Simulation summary

[rev-vdW-DF2] adsorbed MoCl2 on Mo(110) with preadsorbed Cl at 7.1 atoms/nm², 1.12 nm² of surface per periodic cell (remark: this method missed its lab check on clean surfaces; the layer rearranges into a higher form than its reference, and a lower one may exist): formation energy with Mo(s), HCl(g) and H2(g) as reference states = -1.05 eV, change in E_ads with respect to the pristine surface (positive = less strongly bound) = 1.86 eV
[optB88-vdW//rev-vdW-DF2] CH2CHCHCH2O on Ru(0001) (remark: the same calculation in rev-vdW-DF2 missed its lab check): E_f [CH4(g)/H2O(g)/H2(g) reference] = 2.64 eV
[HSE] substitutional N at the O site in low-density amorphous InGaZnO4 (ρ = 5.53 g/cm³), at an O site originally bonded to Ga at 1.88 Å, Zn at 1.99 Å, Ga at 2.02 Å, In at 2.31 Å, Fermi level at the conduction band minimum, against ½N2 and ½O2 (remark: a learned potential made the glass; not checked against measurements, and a related check on crystals missed; one site in one model): formation energy of the defect in the +1 charge state = 5.09 eV, formation energy of the defect in the -1 charge state = 3.50 eV